First-principles data

r²SCAN+rVV10 run on (0001) face of β-Si₃N₄ bearing 6.0 NH₂ and 6.0 NH per 100 Å², reaction N-H* + InCp → N-In* + CpH (first ligand exchange), simulation box cross-sectional area: 1.50 nm2 finished: change in zero-point energy from the adsorbed initial state to the transition state = -0.11 eV, zero-point vibrational energy (ZPVE) correction to the transition state energy with respect to the isolated reactants = -0.10 eV, ZPE correction to E_ads (before reaction) = 0.01 eV, ZPE correction to the reaction energy from separated reactants to separated products = -0.04 eV
ωB97M-V/SMD//B3LYP-D4 with no outer waters run on aqueous species Ce(C₂O₄)(H₂O)₇⁺, capped square antiprismatic, doublet, ligand bound by 2 carboxyl O; ligand, in any protonation state: oxalate finished: IAO-derived charge on the cerium atom = 1.43 e, net IAO partial charge on the bound oxalate = -1.49 e, average H2O ligand charge (IAO) = 0.15 e, q_IAO(most positive H) = 0.426 e, Ce spin population = 1.01